Computed values

an optimally tuned hybrid with spin-orbit coupling run on B2 O5 Sr1 Zn1 in C2, monoclinic finished: calculated band gap = 7.25 eV
r²SCAN+rVV10 run on Sc3Tc in P63/mmc finished: formation energy = -0.03 eV/atom